First-principles data

trigonal N8 Nb3 Ta3 V2 (P3m1) was studied in MACE-MPA-0 (machine-learned potential), where its bulk modulus equals 322 GPa. Within PET-MAD-S 1.6 (machine-learned potential), hexagonal Al1 N3 Zr4 (P6₃/mmc) is found to have a bulk modulus of 163 GPa. Within DFT (PBEsol), Mg3Ag2Se4 (P-43m) is found to have a bulk modulus of 50 GPa. monoclinic Fe5 Ge2 Mn1 Sn2 (Cm) was studied in MACE-MPA-0 (machine-learned potential), where its bulk modulus equals 82 GPa.